When the etch step (*Si)2(*SiF)SiF + F2(g) → (*Si)(*SiF)SiF2 + *SiF (F2 breaking the Si-Si back bond; biaxially strained by +2%) on dimerized Si(100)-(2×1) with one terminal Si-F bond per dimer atom (cell area 1.23 nm²) is calculated with r²SCAN+rVV10, the ΔZPE of reaction, from isolated reactants to product is 0.08 eV.
We ran r²SCAN+rVV10 on the reaction Cl* + H* → HCl(g) (recombinative desorption) at the two atoms of one dimer (In-Cl and P-H) on otherwise bare InP(001)-(2×4) with surface heterodimers (2.77 nm² supercell) and found that its ΔZPE of reaction (to separated products) is -0.06 eV.
We ran r²SCAN+rVV10 on the etch step (*Ge)2(*SiF)GeF + F2(g) → (*Ge)2GeF2 + *SiF2 (F2 breaking the Ge-Si dimer bond) on (100)-(2×1) Si0.5Ge0.5 with one F on each dimer atom (1.22 nm² supercell) (remark: one random arrangement of the alloy) and found that its ΔZPE of reaction (separated reactants → product) is 0.07 eV.
We ran r²SCAN+rVV10 on the reaction Zn-O + HF → Zn-F + H-O of one molecule with one Zn-O bond in InGaZnO4 glass (at one 1.97 Å bond picked as typical, with the attacked Zn bonded to 5 O, and the leaving O to 1 Ga, 1 Zn and 1 In at angles of 99° and 126° to the bond) (remark: a learned potential made the glass; other bonds change too; the molecule falls apart with no barrier; the attacked bond doesn't fully break; includes a lasting rearrangement of the glass) and found that its ZPE-corrected minus uncorrected reaction energy (both measured from the free gas and the empty glass) is 0.12 eV.
When the etch step (*O)2Si(CH3)2 + HF(g) + H2O(g) → (*O)SiF(CH3)2 + *OH + H2O(g) (HF breaking the Si-O back bond, with H2O as the proton's relay) on amorphous SiO2 surface bearing 4.1 Si-CH3 groups per square nanometer (Si site with initial bond lengths Si-O 1.64, 1.65 Å and Si-C 1.84, 1.85 Å, breaking the 1.65 Å bond, 1.45 nm² cell) is calculated with r²SCAN+rVV10 (remark: may include the release of crowding strain; one patch of a glass that a learned potential made; one site of one small amorphous model), the ZPE correction to the reaction energy (separated reactants → separated products) is 0.05 eV.
We ran r²SCAN+rVV10 on the etch step *RuF5 + *F → RuF6(g) (the Ru is an adatom, and takes F from the terrace) on Ru(0001) whose terrace holds 1.0 F atoms per nm² (1.01 nm² supercell) (remark: the open-shell product is less sure) and found that its ΔZPE of reaction with the products at infinite separation is 0.02 eV.
We ran r²SCAN+rVV10 on the ligand transfer F* + GaCl3 → Cl* + GaFCl2, which hands Cl to a top Al atom (originally bonded to 5 F) on α-AlF3(01-12), 5c site (1.92 nm² supercell) (remark: the ligand ends on another atom) and found that its ZPE correction to the reaction energy (separated reactants → separated products) is -0.01 eV.
When the reaction Si-O + NH3 → Si-NH2 + H-O of one molecule with one Si-O bond in phosphosilicate glass (PSG) with P:Si = 1:8 (Si32P4O74 model) (at a typical Si–O–Si linkage of 161°, breaking bond 1.6 Å, target Si bonded to 4 O, leaving O to 2 Si) is calculated with r²SCAN+rVV10 (remark: the glass is a bond-switching model; other bonds change too; the attacked bond doesn't fully break), the ZPE-corrected minus uncorrected reaction energy (both measured from the free gas and the empty glass) is 0.14 eV.
We ran r²SCAN+rVV10 on the reaction As-Se + H2O → As-OH + H-Se of one molecule with one As-Se bond in As2Se3 glass (attack at As 3-fold coordinated by Se, leaving Se 2-fold coordinated by As with a 86° bond angle, one 2.4 Å bond chosen for low TS and product energies) (remark: a learned potential made the glass; the molecule falls apart with next to no barrier) and found that its ZPE-corrected minus uncorrected reaction energy (both measured from the free gas and the empty glass) is -0.01 eV.
We ran r²SCAN+rVV10 on the etch step *NiCl + *Cl → NiCl2(g) (the Ni is an adatom, and takes Cl from the terrace) on (110) surface of NiAl with 1.1 terrace Cl per nm² (0.92 nm² supercell) (remark: the open-shell product is less sure) and found that its ΔZPE of reaction with the products at infinite separation is -0.03 eV.
We ran r²SCAN+rVV10 on the reaction Y-O + HF → Y-F + H-O of one molecule with one Y-O bond in Y2Si2O7 glass (for one 2.19 Å bond chosen as representative, with 7 O around the Y under attack and 1 Si plus 2 Y around the leaving O, at 97° and 123° to the bond) (remark: a learned potential made the glass; other bonds change too; the molecule falls apart with no barrier; the attacked bond doesn't fully break) and found that its ZPE-corrected minus uncorrected reaction energy (both measured from the free gas and the empty glass) is 0.12 eV.
When the reaction MoOCl4 → MoOCl3* + Cl* (dissociative adsorption) on clean Al(111) (1.10 nm² supercell) is calculated with r²SCAN+rVV10, the ΔZPE of reaction (separated reactants → product) is -0.01 eV.
When the reaction H(g) + NH2* → NH* + H2(g) (abstraction by a radical) at a surface Si atom at a step's edge on otherwise H-terminated 4H-SiC(000-1) with bilayer steps (Si-H at a neighbouring site, 2.62 nm² periodic surface cell) is calculated with r²SCAN+rVV10, the ZPE correction to the reaction energy, separated reactants → separated products is -0.09 eV.
We ran r²SCAN+rVV10 on the ligand transfer F* + Hacac → acac* + HF, which hands acac to the added Zr atom (originally bonded to 6 F) on β-ZrF4(100) with one added ZrF4 unit (1.54 nm² supercell) (remark: a surface atom is also pulled from its site) and found that its ZPE correction to the reaction energy (separated reactants → separated products) is -0.10 eV.
We ran r²SCAN+rVV10 on the reaction MoO2Cl2 → MoO2Cl* + Cl* (dissociative adsorption) on bare AlN(10-10) surface (0.93 nm² supercell) and found that its ΔZPE of reaction (separated reactants → product) is 0.03 eV.
We ran r²SCAN+rVV10 on the reaction Si-CH3 + NH3 → Si-NH2 + CH4 of one molecule with one Si-CH3 bond in methylated silica glass (SiCOH) with equal numbers of methyl groups and Si atoms (simulation cell Si22C22O33H66) (at a typical Si–C linkage of 1.83 Å, target Si bonded to 3 O and 1 C, leaving C to 3 H and 1 Si, with Si–C–X angles of 110°, 111° and 111°) (remark: the glass is a bond-switching model; the molecule splits at another bond first) and found that its change in zero-point energy on reaction, from the free gas and the empty glass to the reacted glass and the free by-product is -0.01 eV.
We ran r²SCAN+rVV10 on the reaction RuO4 → RuO3* + O* (dissociative adsorption) on clean Mo(110) (1.12 nm² supercell) (remark: other bonds change too) and found that its ΔZPE of reaction (separated reactants → product) is -0.03 eV.
We ran r²SCAN+rVV10 on the etch step *WOCl2 + *Cl → WOCl3(g) (the W is an adatom, and takes Cl from the terrace) on W(110) whose terrace holds 3.5 Cl atoms per nm² (1.13 nm² supercell) (remark: the open-shell product is less sure) and found that its ΔZPE of reaction with the products at infinite separation is -0.03 eV.
When the reaction Zr-O + HF → Zr-F + H-O of one molecule with one Zr-O bond in Zr2Al2O7 glass (one scissile bond of 2.03 Å picked for a low-energy TS, attacked Zr centre bearing 7 O, departing O bearing 1 Al and 2 Zr at 104° and 129° to the scissile bond) is calculated with r²SCAN+rVV10 (remark: a learned potential made the glass; other bonds change too; the molecule falls apart with no barrier; the attacked bond doesn't fully break), the ZPE-corrected minus uncorrected reaction energy (both measured from the free gas and the empty glass) is 0.11 eV.
When the etch step *TaCl3 + *Cl → TaCl4(g) (the Ta is an adatom, and takes Cl from the terrace) on Ta(110) whose terrace holds 3.3 Cl atoms per nm² (1.23 nm² supercell) is calculated with r²SCAN+rVV10 (remark: the open-shell product is less sure), the ΔZPE of reaction with the products at infinite separation is -0.03 eV.
We ran r²SCAN+rVV10 on the reaction Al(CH3)3(g) → Al(CH3)2* + CH3* (dissociative adsorption; Al(CH3)2 goes to the Ga rest atom and CH3 to the Ga adatom) at an adatom and the nearest rest atom (bare Ga and bare Ga) on clean GaN(0001)-2×2 with Ga adatoms (1.05 nm² cell) and found that its ΔZPE of reaction (separated reactants → product) is 0.01 eV.
We ran r²SCAN+rVV10 on the reaction O-H* + MoCl5 → O-MoCl4* + HCl (first ligand exchange) on monoclinic HfO2(-111) ALD starting surface with 2.3 terminal hydroxyls and 2.3 bridging hydroxyls (OH) per nm² (1.31 nm² supercell) (remark: other bonds change too) and found that its ZPE correction to the reaction energy, separated reactants → separated products is -0.13 eV.
When the etch step *TiCl + HCl(g) → *TiCl-Cl + H (on 1 O) (HCl splitting its H-Cl bond) on surface-chlorinated rutile-type TiO2(110) with Cl areal densities of 2.6 nm⁻² (terminal) and 2.6 nm⁻² (bridging) (1.15 nm² supercell) is calculated with r²SCAN+rVV10 (remark: includes the strain of a crowded layer; other bonds change too; sensitive to the slab's thickness; the product isn't quite the equation's), the ΔZPE of reaction (separated reactants → product) is 0.14 eV.
We ran r²SCAN+rVV10 on the etch step (*NH)2(*O)SiF + HF(g) + H2O(g) → (*NH)(*O)SiF2 + *NH2 + H2O(g) (HF breaking the Si-N back bond, with H2O as the proton's relay) on amorphous Si2N2O with NH2, OH and NH surface densities of 1.7, 3.4 and 3.4 nm⁻², respectively (at the Si initially coordinated to one F (1.59 Å), one O (1.64 Å) and two N (1.69, 1.71 Å), cleavage of its 1.71 Å bond, 1.18 nm² surface cell) (remark: its edge-sharing tetrahedra may be unusually reactive; one patch of a glass that a learned potential made; one site of one small amorphous model; the surface is metastable, as it has a lower form) and found that its ZPE correction to the reaction energy (separated reactants → separated products) is 0.11 eV.
When the etch step *IrCl2 + *Cl → IrCl3(g) (the Ir is an adatom, and takes Cl from the terrace) on Ir(111) whose terrace holds 3.9 Cl atoms per nm² (1.02 nm² supercell) is calculated with r²SCAN+rVV10 (remark: the open-shell product is less sure), the ΔZPE of reaction with the products at infinite separation is -0.02 eV.
When the reaction H(g) + H* → H2(g) (abstraction by a radical) at a surface Ge atom on H-covered Ge(110) (1.36 nm² cell) is calculated with r²SCAN+rVV10, the ZPE correction to the reaction energy, separated reactants → separated products is 0.07 eV.
When the reaction Si-O + NH3 → Si-NH2 + H-O of one molecule with one Si-O bond in Si4O5N2 glass (site selected as typical, Si–O distance 1.61 Å, first shell of 3 O and 1 N for the attacked Si and 2 Si for the leaving O, Si–O–Si = 149°) is calculated with r²SCAN+rVV10 (remark: a learned potential made the glass; other bonds change too), the ZPE-corrected minus uncorrected reaction energy (both measured from the free gas and the empty glass) is 0.16 eV.
We ran r²SCAN+rVV10 on the etch step (*N)2(*NH)SiBr + H2O(g) → (*N)2SiBr(OH)···*NH2 (H2O adding across the Si-N back bond (to *NH)) on β-Si3N4(0001) with 6.0 NH2 and 6.0 NH per nm² (1.50 nm² cell) (remark: other bonds change too; the product isn't quite the equation's) and found that its ΔZPE of reaction, from isolated reactants to product is 0.11 eV.
We ran r²SCAN+rVV10 on the etch step *Ti + *OH + HBr(g) → *Ti-Br + H2O(g) (HBr turning OH into H2O) on TiN(111), with a full layer of O in the places of the next N, and H on one O in three (0.93 nm² cell) and found that its ZPE correction to the reaction energy (separated reactants → separated products) is 0.06 eV.
When the etch step *ReO + *O → ReO2(g) (the Re is an adatom, and takes O from the terrace) on Re(0001) whose terrace holds 3.8 O atoms per nm² (1.05 nm² supercell) is calculated with r²SCAN+rVV10 (remark: the open-shell product is less sure), the ΔZPE of reaction with the products at infinite separation is -0.05 eV.
We ran r²SCAN+rVV10 on the etch step *RhF + *F → RhF2(g) (the Rh is an adatom, and takes F from the terrace) on Rh(111) whose terrace holds 4.0 F atoms per nm² (0.99 nm² supercell) (remark: its electronic state is in doubt; r2SCAN+rVV10's magnetism here may be an artefact; the open-shell product is less sure) and found that its ΔZPE of reaction with the products at infinite separation is -0.02 eV.
We ran r²SCAN+rVV10 on the reaction MoCl5 → MoCl4* + Cl* (dissociative adsorption) on clean Nb(110) (1.23 nm² supercell) (remark: other bonds change too) and found that its ΔZPE of reaction (separated reactants → product) is 0.02 eV.